DFT results

## HF adsorbed on β-Si3N4(0001) with 6.0 OH and 6.0 NH per nm², coverage 0.67 per nm², intact
RPBE-D3//r²SCAN+rVV10 results
remark: not checked against measurements; the surface is metastable, as it has a lower form
adsorption energy, negative when adsorption is favourable: -0.44 eV

## RuO<sub>2</sub>F⁺ formation from gas-phase RuO<sub>2</sub>F<sub>2</sub> (e⁻ + RuO<sub>2</sub>F<sub>2</sub> → RuO<sub>2</sub>F⁺ + F + 2e⁻)
B2GP-PLYP-D3(BJ)//ωB97X-D3(BJ) results
remark: not checked against measurements; the double hybrid and the other functionals disagree; a ground state's spin is unsure; spin-contaminated
thermochemical threshold E<sub>th</sub>(0 K): 15.17 eV

## clean Ru(0001) surface, C atom (bonded to 2 H and 2 C; one of 2 alike) of intact adsorbed butanal, adsorbate coverage of 0.99 per nm²
PBEsol ΔSCF on r²SCAN+rVV10 geometries results
remark: not checked against measurements
core-level C 1s binding-energy shift (relative to C bonded to 2 H and 2 C in gaseous butanal, 1.50 and 1.52 Å from its heavy neighbours, after adding the adsorbate-free surface's work function): -1.33 eV

## monoclinic HfO<sub>2</sub>, space group P21/c, doped with indium (6.25% of cation sites) and containing 1.56% compensating oxygen vacancies, +2% biaxial strain relative to the polar phase's (111) plane, lowest-energy orientation for this phase, one Hf<sub>30</sub>In<sub>2</sub>O<sub>63</sub> SQS cell
r²SCAN+rVV10 results
remark: not checked against measurements
⟨ε^S⟩, static relative permittivity: 18.0
static ε<sub>zz</sub> at fixed strain, z along the film normal, the long axis at about 55° and the twofold axis at about 55° to z, and z within the obtuse angle: 18.7
average high-frequency dielectric constant ε<sub>∞</sub>: 4.68
lowest principal low-frequency permittivity at constant strain, electronic plus ionic: 15.4
intermediate principal static dielectric constant at constant strain: 18.9
ε<sub>max</sub>^S (static, largest principal value): 19.9

## GaN:Li,Zr (4.17 and 8.33 cat%, respectively), layered hexagonal structure with the layers fixed flat, σ = 0, single SQS configuration, Ga<sub>42</sub>Zr<sub>4</sub>Li<sub>2</sub>N<sub>48</sub>
r²SCAN+rVV10 results
Bader charge of Ga (average): 1.69 e
Bader charge of Zr (average): 2.33 e
Bader charge of Li (average): 0.88 e
Bader charge of N (average): -1.71 e

## SiC [F-43m], Li interstitial at an extrinsic (111) SF, q = +1
r²SCAN results
remark: not checked against measurements
energy of segregation from the guest's lower-energy side of the polar fault to its preferred site within or next to the fault (negative when bound): 0.121 eV

## alpha-quartz SiO2 [P3221], Au on Si's site, charge 0, spin 1/2, about C1 symmetry, nucleus: O with 1 Si at 1.65 Å and 1 Au at 1.89 Å, 3.69 Å from the atom with the most spin
HSE results
remark: the sign means little, as η is near 1
quadrupolar coupling constant χ of oxygen-17: -7.66 MHz
quadrupolar asymmetry parameter η<sub>Q</sub>: 0.92

## non-crystalline In–Ga–Zn oxide with [In]:[Ga]:[Zn] = 1:1:2, O atom (bonded to 1 In and 3 Zn; 2.80 Å from the defect) at interstitial H (charge -1; as H on metal; nearest metals Zn at 1.8 Å, In at 1.9 Å, Zn at 2.9 Å, Ga at 3.0 Å and Zn at 3.2 Å)
r²SCAN results
remark: such values missed their lab check; a learned potential made the glass; usually not the lowest form at this charge; the sign means little, as η is near 1
C_Q (e²qQ/h) of ¹⁷O: -3.82 MHz
η<sub>Q</sub>: 0.94

## clean Mo(110) surface, N atom (bonded to O, and to 3 Mo of the surface) of intact adsorbed NO, adsorbate coverage of 0.89 per nm²
RPBE ΔSCF on r²SCAN+rVV10 geometries results
BE(N 1s) relative to the Fermi edge with single-line experimental calibration: 398.12 eV

## B4 ZnO, Cu<sub>i</sub> center, q = +1
HSE results
shortest Cu–O interatomic distance: 1.80 Å
radial force constant of the shortest Cu–O pair: 16.7 eV/Å²
distance between Cu and its 2nd closest neighboring O atom: 1.85 Å
bond-stretching force constant between copper and its 2nd closest oxygen atom: 12.9 eV/Å²
shortest Cu–Zn interatomic distance: 2.29 Å
radial force constant of the shortest Cu–Zn pair: 6.9 eV/Å²

## amorphous-phase LaAlO<sub>3</sub>, reaction La-O + H2O → La-OH + H-O of one molecule with one La-O bond, lowest value found among bonds of this type
r²SCAN on r²SCAN+rVV10 geometries results
remark: the same calculation in r2SCAN+rVV10 missed its lab check on reaction energies; a learned potential made the glass; the search is unsure in glasses with a metal; the attacked bond doesn't fully break
E(product) − E(empty glass) − E(free molecule): -1.56 eV

## HfH<sub>2</sub>F<sub>2</sub>⁺(g) dissociating from its rearranged geometry to HfH<sub>2</sub>F⁺(g) and F(g)
ωB97M-V//ωB97X-D3(BJ) results
remark: not checked against measurements
energy of dissociation at 0 K: 5.26 eV

## Cl–K pair (neutral atoms, isolated), lowest electronic state found, unrestricted calculation
scalar-relativistic r²SCAN results
spin-squared expectation value ⟨S²⟩ at 0.45 Å: 2.00
spin-squared expectation value ⟨S²⟩ at 0.5 Å: 2.00
spin-squared expectation value ⟨S²⟩ at 0.6 Å: 2.01
spin-squared expectation value ⟨S²⟩ at 0.7 Å: 6.01
spin-squared expectation value ⟨S²⟩ at 0.8 Å: 2.01
spin-squared expectation value ⟨S²⟩ at 0.9 Å: 2.00

## 5-layer stack of WS2 in AbA CaC AcA BaB AbA stacking, stacking written from the bottom layer up, anion sites capitalized
rev-vdW-DF2 results
remark: not checked against measurements
VB edge position relative to E<sub>vac</sub> on the upper side: -5.312 eV
conduction-band minimum (CBM) measured from the upper-surface vacuum level: -4.258 eV

## gas-phase reaction Ge(NMe2)(OH)3 → Ge(NMe2)(OH)2 + OH
a collision-limit estimate on ωB97M-V//PBE0-D3(BJ) results
remark: not checked against measurements
log10 of an upper bound on the high-pressure rate constant in s⁻¹ at 200 °C: -28.9
log10 of an upper bound on the high-pressure rate constant in s⁻¹ at 300 °C: -20.7
log10 of an upper bound on the high-pressure rate constant in s⁻¹ at 400 °C: -15.0

## diamond-cubic Ge, (V<sub>Ge</sub> + F<sub>i</sub>) complex, total magnetization (μB): 0 for q = +1, 1 for q = 0
r²SCAN results
remark: one charge would lose its carrier to a band; other motions may carry the capture; such barriers missed their lab check, and real ones can be far lower
activation barrier for capture of an electron at charge +1, Marcus model: 0.79 eV

## formation of [In(C<sub>2</sub>H<sub>7</sub>NO)<sub>2</sub>(H<sub>2</sub>O)<sub>2</sub>]³⁺ from [In(C<sub>2</sub>H<sub>7</sub>NO)(H<sub>2</sub>O)<sub>4</sub>]³⁺ and C<sub>2</sub>H<sub>7</sub>NO in aqueous solution with release of 2 H<sub>2</sub>O, ligand, in any protonation state: ethanolamine
ωB97M-V/SMD//B3LYP-D4 with no outer waters results
remark: this method missed its lab check; the method's mean absolute error on like measurements is 8.1 log units
log stability constant (log₁₀ K) at 25 °C: 8.1
Δ<sub>r</sub>G⦵(25 °C): -46.5 kJ/mol

## TiN(111) with F adsorbed at full coverage in the would-be N positions of the next layer, aniline adsorbed, 0.93 nm² periodic slab model
optB88-vdW//r²SCAN+rVV10 results
remark: not checked against measurements
adsorption energy for molecular (undissociated) adsorption, negative if favorable: -0.65 eV

## clean Cu(111) surface, surface Cu atom (bonded to 9 Cu, and to W of the adsorbate; level with the adsorbate-free surface's top heavy atom) beside reacted W(CO)6 (split into C5O5W (on Cu) and CO (on Cu)), adsorbate coverage of 1.14 per nm²
PBEsol ΔSCF on r²SCAN+rVV10 geometries results
remark: its lab check passed, but had no case like this; other products may be lower
BE(Cu 2p3/2) relative to the Fermi edge with single-line experimental calibration: 932.67 eV
Cu 2p3/2 BE shift from the substrate signal: -0.14 eV

## isolated system of two neutral yttrium atoms, lowest electronic state found, interaction energy divided by the bare nuclear Coulomb repulsion
scalar-relativistic r²SCAN results
remark: not checked against measurements
interatomic screening function at 2.2 Å separation: 1.79e-05
interatomic screening function at 2.4 Å separation: -7.18e-05
interatomic screening function at 2.6 Å separation: -0.000130

## amorphous Al<sub>2</sub>O<sub>3</sub> film surface with an areal OH density of 7.2/nm², reaction O-H* + Si2H6 → O-SiH3* + SiH4, 1.11 nm² periodic slab model
rev-vdW-DF2//r²SCAN+rVV10 results
remark: r2SCAN+rVV10 missed its lab check on barriers; one patch of a glass that a learned potential made; other bonds change too; the slab has a lower form
E<sub>TS</sub> relative to the separated reactants: 0.43 eV

## non-crystalline In–Ga–Zn oxide with [In]:[Ga]:[Zn] = 4:2:3, O atom (neighbours Ga at 1.85 Å (which has 4 O), Zn at 2.09 Å (5 O), In at 2.11 Å (6 O), Ga at 2.32 Å (5 O)), melt-quench model no. 1, without defects, 1 eV smearing, energy calibration from the experimental ZnO peak position
LAK with a full core hole on r²SCAN geometries results
remark: such values missed their lab check; a learned potential made the glass
O K-edge absorption onset at a cross section of 0.25 Mb: 532.17 eV
O K-edge absorption centroid position in the 528–548 eV window: 538.52 eV
energy of the 1st of 2 peaks in the oxygen K-edge X-ray absorption spectrum: 533.6 eV
O K-edge absorption peak energy (2nd of 2 peaks): 541.0 eV

## Be–Xe pair (neutral atoms, isolated), ΔE = E<sub>pair</sub> − ΣE_atom, lowest electronic state identified
scalar-relativistic ωB97M-V results
remark: not checked against measurements
interaction energy at a separation of 0.4 Å: 896.1 eV
interaction energy at a separation of 0.45 Å: 672.0 eV
interaction energy at a separation of 0.5 Å: 512.6 eV
interaction energy at a separation of 0.6 Å: 307.7 eV
interaction energy at a separation of 0.7 Å: 191.7 eV
interaction energy at a separation of 0.8 Å: 125.5 eV

## the aqueous equilibrium [Ni(H2O)6]²⁺ + NCS⁻ ⇌ [Ni(NCS)(H2O)5]⁺ + H2O, ligand, in any protonation state: thiocyanate
PBE0-D3(BJ)/SMD//B3LYP-D4 with 12 explicit outer waters results
remark: the same calculation in ωB97M-V/SMD missed its lab check; the method's mean absolute error on like measurements is 2.2 log units
log stability constant (log₁₀ K) at 25 °C: 4.7

## reaction AlF* → Al* + F* on Al-terminated γ-TiAl(110)
harmonic transition-state theory on rev-vdW-DF2 results
remark: this method missed its lab check on barriers; the saddle has no imaginary mode on a rigid slab
log10 of the forward rate coefficient in s⁻¹ at 200 °C: 3.1
log10 of the forward rate coefficient in s⁻¹ at 300 °C: 4.7
log10 of the forward rate coefficient in s⁻¹ at 400 °C: 5.9
log10 of the reverse rate constant in s⁻¹ at 300 °C, per site at unit coverages: 12.0
common logarithm of the reaction probability per molecule striking the surface from the gas at 300 °C: 0.0

## monoclinic HfO2 [P21/c], C on O's site, in its lowest form at each charge
HSE results
remark: the supercell may bias an open shell's anisotropy; not checked against measurements
lowest eigenvalue of the elastic dipole tensor in charge state +1, with the Fermi level at the VBM (positive for lattice expansion): -0.3 eV
intermediate principal component of the defect elastic dipole in charge state +1, Fermi energy at the valence-band maximum, positive for a defect that expands the host: 2.6 eV
largest elastic dipole eigenvalue at charge +1, Fermi energy at the valence-band maximum (positive if the lattice expands): 10.0 eV

## single Co atom on suspended monolayer h-BN with a B monovacancy, 2% biaxial tension applied, at its adsorption site
r²SCAN+rVV10 results
remark: this method missed its lab check
out-of-plane distance from the center plane of the sheet: 0.60 Å

## non-crystalline In–Ga–Zn oxide with [In]:[Ga]:[Zn] = 3:1:1, Ga atom (bonded to 4 O; 3.13 Å from the defect) at interstitial H (charge +1; as a hydroxyl; nearest metals Zn at 2.4 Å, Zn at 2.4 Å, In at 2.6 Å, Zn at 2.8 Å and Zn at 2.9 Å)
LAK on r²SCAN geometries results
remark: such values missed their lab check; a learned potential made the glass
NQCC C_Q for Ga-71: 15.5 MHz

## the reaction OBO* → BO* + O* on Rh(111)
optB88-vdW//rev-vdW-DF2 results
remark: not checked against measurements
reaction energy with each species adsorbed separately: 0.56 eV

## diamond cubic Si, vanadium at an interstitial site, Δμ<sub>i</sub> = 0 for all elements, relative to the elemental phases
rev-vdW-DF2 with HSE06 band edges results
remark: a lower state may be missing; not checked against measurements
ΔH<sub>f</sub> (E<sub>F</sub> = E<sub>VBM</sub> + E<sub>g</sub>/2): 1.94 eV
energetically most favorable charge state, Fermi level halfway between VBM and CBM: 0.00 e

## Al<sub>3</sub>Sc, (243) surface, L12 structure, unreconstructed, vicinal to (111), second lowest-energy edge termination in PBEsol at midway chemical potentials, whose least coordinated atom is Al with 6 neighbours, with 0.33 fewer Sc atoms per period than the crystal and its terraces would have
LDA on rescaled PBEsol geometries results
remark: not checked against measurements
surface energy per unit area (chemical potentials midway between the pure elements' limits): 1.73 J/m2

## gaseous Zr(CH2SiMe3)Cl3, name: trichloro(trimethylsilylmethyl)zirconium
ωB97M-V//ωB97X-D3(BJ) results
energy of the optimised, rearranged cation relative to the vertically ionised molecule: -0.79 eV
ΔE<sub>relax</sub> (anion, neutral geometry → anion geometry): -0.57 eV